We ran HSE06 on Rb2MgCdF6 (space group Fm-3m) (+1% biaxial strain in the (001) plane) and found that its calculated density is 4.483 g/cm³, its avg. NN distance rNN is 2.237 Å, its shortest Rb–neighbor distance in the first coordination shell is 3.017 Å, its largest Rb–ligand distance in the first coordination shell is 3.041 Å and its (001) out-of-plane strain is -0.645 %.